First-principles data

Q: What does PBEsol give for Ga3AlSb3As (No. 38)?
A: The energy of mixing from Ga3AlSb4 and Ga3AlAs4 in the Amm2 structure is 32.75 meV/atom.